Computed values

monoclinic Ba(SCN)2 in C2/c | r²SCAN, of the electrons alone, at long wavelengths | index of refraction 1.785 | birefringence 0.439
NbOI2 in C2 | r²SCAN, of the electrons alone, at long wavelengths | birefringence 0.627 | index of refraction 2.618
monoclinic NbS2Br2 in C2/m | HSE06+D3 | atomic volume 22.9 Å^3/atom
Hf4CN3 in R-3m, pair: C N | a learned potential, in random cells that it relaxed and DFT didn't | ordering energy ΔE_ord from a machine-learned interatomic potential, in cells optimised with that potential and not with DFT -10 meV atom⁻¹
tetragonal Na-Hg compound NaHg in I4/mmm | r2SCAN | theoretical density 7.36 g/cm^3 | energy relative to the most stable decomposition products -16 meV atom⁻¹ | cohesive energy of the solid 1.03 eV per atom | electronic density of states at the Fermi level N(EF) 0.42 per eV per atom
tetragonal NaLi2PS4 in I-42m, temperature: 300 | Boltzmann equation in PET-MAD, on a structure that the potential relaxed and DFT didn't | Tr(κL)/3 at room temperature (BTE, ML interatomic potential) 1.25 W/(m K) | lattice thermal conductivity along the most conductive direction at room temperature from the Boltzmann transport equation with a machine-learned potential 1.42 W/(m K) | lattice thermal conductivity along the least conductive direction at room temperature (BTE, machine-learned potential) 0.90 W/(m K) | ratio of largest to smallest principal lattice thermal conductivity at room temperature from the phonon Boltzmann equation with a machine-learnt potential 1.57 | mean phonon thermal conductivity κph at room temperature for isotopically pure material (Boltzmann transport, machine-learned force field) 1.26 W/(m K) | average phonon broadening relative to mode frequency at room temperature from the BTE with a machine-learning force field 7.3 %
monoclinic TeSe2 in C2, gap: own, wavelength: 589, thickness: 500 | r²SCAN with independent particles and r²SCAN+D4's gap, at long wavelengths | independent-particle refractive index in the long-wavelength limit 3.93 | IPA birefringence Δn(0) in the static limit 0.825
rhombohedral In3SCl in R3c | r²SCAN+rVV10 | me* 0.45 m0
Ca3La3(BO3)5 in P63mc | r2SCAN | theoretical density 4.50 g/cm^3 | energy relative to the most stable decomposition products -11 meV atom⁻¹ | cohesive energy of the solid 6.79 eV per atom
trigonal NaSc(SO4)2 in P3 | r²SCAN+rVV10 (remark: without LO-TO splitting) | highest phonon wavenumber at q = 0 (without LO–TO splitting) 1333 cm-1
monoclinic potassium titanium sulfide K4Ti3S14 in C2/c | r²SCANh | atomic volume 24.2 Å^3/atom
rhombohedral aluminum niobium oxide Al3NbO6 in R3m | r2SCAN | theoretical density 4.66 g/cm^3 | energy relative to the most stable decomposition products 63 meV atom⁻¹ | cohesive energy of the solid 6.49 eV per atom
trigonal TiBCl in P-3m1 | PBEsol | atomic volume 14.0 Å^3/atom
orthorhombic SiCl2 in Pnma | an independent-particle absorption spectrum (r²SCAN, shifted to HSE06's gap) | absorption onset (α = 1 μm⁻¹) 2.93 eV | IPA optical dielectric constant 3.37 | νd 8.0 | theoretical absorption onset relative to the band gap 0.00 eV
tetragonal CaSiB5 in P4mm | r²SCAN, from the optical spectrum | plasma frequency of the Drude term 4.87 eV
orthorhombic molybdenum aluminum boride MoAlB3 in Cmcm | r2SCAN | theoretical density 5.68 g/cm^3 | energy relative to the most stable decomposition products 114 meV atom⁻¹ | cohesive energy of the solid 5.75 eV per atom | electronic density of states at the Fermi level N(EF) 0.18 per eV per atom